DFT results

Task: estimate the HSE06-D3(BJ)//r2SCAN+rVV10 result for the reaction NH2* + EtOH → OEt* + NH3 (EtOH = ethanol) on amorphous Si₃N₄ with surface densities of 4.3 NH₂ and 4.3 NH per nm² (in-plane cell area 1.16 nm²) (remark: r2SCAN+rVV10 missed its lab check on barriers; its edge-sharing tetrahedra may be unusually reactive; one patch of a glass that a learned potential made; the slab has a lower form).
Answer: surface reaction barrier starting from the adsorbed state 1.69 eV and TS energy relative to separated reactants 0.81 eV

Task: estimate the r2SCAN meta-GGA result for Te substituting for Si at the (110) antiphase boundary in SiC (silicon carbide) (F4̄3m, cubic) (after a lateral shift from the ideal structure, charge state 0) (remark: not checked against measurements; the reference site may not be converged; the charge may not stay on the guest).
Answer: segregation energy at the site closest to the fault plane (negative = bound) -1.220 eV

Task: estimate the PBE0-D3(BJ) on r2SCAN+rVV10 geometries result for the reaction Si-O + NH3 → Si-NH2 + H-O of one molecule with one Si-O bond in OSG (SiCOH) with one methyl group per three Si atoms (modeled as Si₃₀C₁₀O₅₅H₃₀) (for one 1.63 Å Si–O bond chosen for its low-energy transition state, attacked Si coordinated by 4 O, leaving O by 2 Si, Si–O–Si angle 126°) (remark: the glass is a bond-switching model).
Answer: computed band gap at Γ of the host cell before the molecule is added 8.08 eV, computed cell bandgap at the Γ point with the molecule adjacent, prior to reaction 6.79 eV, computed HOMO–LUMO gap of the transition-state cell at Γ 7.40 eV and computed Γ–Γ gap of the periodic cell in the product configuration 7.80 eV

Task: estimate the rev-vdW-DF2 result for NBN* on Mo(321).
Answer: net atoms-in-molecules (AIM) charge of the adsorbate -1.67 e, work function change upon adsorption at one adsorbate per 1.11 nm² 0.26 eV and maximum harmonic vibrational wavenumber of the adsorbate 1469 cm^-1

Q: What does r2SCAN + SOC give for Zr3Rh5 (Cmcm) (r2SCAN structure, axes b < c < a)?
A: The ballistic conductance per unit area across the (001) plane is 0.259 ×10¹⁵ S/m², the ballistic conductance per unit area across the (100) plane is 0.307 ×10¹⁵ S/m², the ballistic conductance per unit area across the (010) plane is 0.279 ×10¹⁵ S/m², the ballistic conductance per unit area across the (110) plane is 0.293 ×10¹⁵ S/m², the ballistic conductance per unit area across the (101) plane is 0.300 ×10¹⁵ S/m² and the ballistic conductance per unit area across the (011) plane is 0.273 ×10¹⁵ S/m².

Task: estimate the LAK result for beta′-CuZn (remark: not checked against measurements).
Answer: ρ₀λ figure of merit in the constant-mean-free-path approximation 7.19 ×10⁻¹⁶ Ω m²

Q: What does r2SCAN on HSE06 geometries give for a vacancy–H defect pair (Va_O–Hᵢ) in m-zirconia (charge -2, spin 1/2, on the O site with 4 Zr at a mean 2.21 Å, about C1 symmetry, nucleus: Zr with 1 H at 2.07 Å and 6 O at 2.07 to 2.31 Å, 3.27 Å from the atom with the most spin) (remark: hardly checked against measurements for such a metal; the orbital term is left out, and may be large; the isotropic part lacks core polarization; in a test radical the isotropic part was over 25% off the all-electron value)?
A: The ⁹¹Zr dipolar hyperfine term T (A∥ = a_iso + 2T) is 4.05 MHz.

Task: estimate the ωB97M-V//r2SCAN+rVV10 result for the reaction O-H* + Hf(MeCp)2Me(OMe) → O-Hf(MeCp)2(OMe)* + CH4 (Hf(MeCp)2Me(OMe) = methoxo(methyl)bis(methylcyclopentadienyl)hafnium) at a full inhibitor layer of butylphosphonic acid (bound by BuPO3H2 + OH* → PC4H10O3* + H2O; 3.3 per nm²), less one molecule per cell, on OH-terminated amorphous HfO₂ (6.7 OH nm⁻²) (in-plane cell area 1.19 nm²) (remark: not checked against measurements; a product has no bond to the surface, and might desorb; a surface atom is drawn up, over an unknown barrier; one patch of a glass that a learned potential made; the separated products may be too high).
Answer: overall energy change of reaction from isolated reactants to isolated products -1.96 eV